DFT results

## α-cristobalite SiO$_{2}$(101) slab terminated by 4.9 single Si–OH groups per nm² of surface, etch step (*O)3SiF + CHF3(g) → (*O)2SiF2 + *OCHF2 (CHF3 breaking the Si-O back bond), 1.63 nm² cell
HSE06-D3(BJ)//r2SCAN+rVV10 with a CCSD(T) cluster correction results
remark: r2SCAN+rVV10 missed its lab check on barriers
energy barrier from the adsorbed reactants to the transition state: 3.18 eV
transition-state energy relative to the separated reactants: 2.88 eV
reverse barrier height: 2.45 eV
overall activation barrier ΔE‡ (largest uphill difference between any state and a subsequent one): 3.18 eV

## H-terminated Si(100)-(2×1), one H per dimer atom, etch step (*O)(*Si)(*SiH)SiH + H(g) → (*O)(*Si)SiH2 + *SiH• (H• breaking the Si-Si dimer bond; O inserted in one of its back bonds), 1.18 nm² cell
r2SCAN+rVV10 results
remark: this method missed its lab check on barriers; no saddle was found; semilocal DFT tends to lower or remove radicals' barriers
energy barrier from the start of the reaction path: 0.00 eV

## α-phase Al$_{2}$O$_{3}$(0001) surface after hydroxylation, with an areal density of bridging OH of 15.3 nm⁻², reaction O-H* + SiPh(OMe)3 → O-SiPh(OMe)2* + MeOH (first ligand exchange), 1.37 nm² cell
HSE06-D3(BJ)//r2SCAN+rVV10 results
remark: r2SCAN+rVV10 missed its lab check on barriers; a higher saddle may lie on the way
activation barrier from the adsorbed state: 1.36 eV
transition-state energy relative to the separated reactants: 0.10 eV
E$_{b}$,rev referenced to the adsorbed products: 1.63 eV
overall barrier height, largest energy difference between any state and a later, higher one, counting desorption: 1.36 eV

## Si(001) 2×1 surface without co-adsorbates, reaction Cl* + H* → HCl(g) (recombinative desorption) at facing atoms of two dimer rows (Ge-Cl and Ge-H), 2.36 nm² cell
HSE06-D3(BJ)//r2SCAN+rVV10 results
remark: r2SCAN+rVV10 missed its lab check on barriers; a state with two lone dangling bonds may have a lower, spin-polarized form
reaction barrier: 1.47 eV
E$_{b}$,rev referenced to the adsorbed products: 0.19 eV
overall barrier height, largest energy difference between any state and a later, higher one, counting desorption: 1.70 eV

## pristine TiN(100), reaction SiMe3(NEt2) → C7H18NSi* + H* (by C-H scission, on the surface's metal atoms; SiMe3(NEt2) = (diethylamino)trimethylsilane), 1.16 nm² cell
rev-vdW-DF2//r2SCAN+rVV10 results
remark: r2SCAN+rVV10 missed its lab check on barriers
E$_{a}$ from the adsorbed state: 1.81 eV
transition-state energy relative to the separated reactants: 1.02 eV

## a-HfO$_{2}$ with a surface OH coverage of 6.7 per nm², reaction MoOF4 → MoOF3* + F*, 1.19 nm² cell
rev-vdW-DF2//r2SCAN+rVV10 results
remark: r2SCAN+rVV10 missed its lab check on barriers; a higher saddle may lie on the way; includes a rearrangement of the surface; one patch of a glass that a learned potential made; other bonds change too; the adsorbed molecule has a nearly broken bond
E$_{a}$ from the adsorbed state: 0.90 eV

## clean Ge(001)-(2×1) surface, ε$_{xx}$ = ε$_{yy}$ = −3.0%, reaction BH3(g) → BH2* + H* (dissociative adsorption) at the two atoms of one dimer (bare Ge and bare Ge), 2.41 nm² cell
rev-vdW-DF2//r2SCAN+rVV10 results
remark: r2SCAN+rVV10 missed its lab check on barriers
activation barrier from the adsorbed state: 0.19 eV
transition-state energy relative to the separated reactants: -0.97 eV

## clean Ru(0001) surface, reaction CoCp2 → C10H9Co* + H* (by C-H scission; CoCp2 = bis(cyclopentadienyl)cobalt), 1.01 nm² cell
optB88-vdW//r2SCAN+rVV10 results
remark: r2SCAN+rVV10 missed its lab check on barriers
E$_{a}$ from the adsorbed state: 0.27 eV
transition-state energy relative to the separated reactants: -1.29 eV